First-principles data

| compound | symmetry | functional | lowest optical phonon at the zone centre (negative if imaginary) [cm⁻¹] |
|---|---|---|---|
| Al₃FeRh₂ | P4/mmm | PET-OMat-S (machine-learned potential) | 119.2 |